DFT results

Task: estimate the transition-state theory on rev-vdW-DF2//r2SCAN+rVV10 (no better than guessing on published processes) result for the initial uptake of Hf(NO3)4 after the inhibitor aniline (100 Pa; a full layer wherever it stays) on bare W(110) versus amorphous SiO2 with 4.1 OH per nm² (precursor at 10 Pa) (remark: this method missed its lab check on sticking probabilities; first steps on ideal surfaces, not a film's selectivity; one patch of a glass that a learned potential made; the slab has a lower form; this approach missed its lab check on selectivity; uptake on W(110) is rough).
Answer: base-10 logarithm of the uptake rate on W(110) relative to SiO2 at 150 °C 4.7, base-10 logarithm of the uptake rate on W(110) relative to SiO2 at 250 °C 5.0 and base-10 logarithm of the uptake rate on W(110) relative to SiO2 at 350 °C 5.2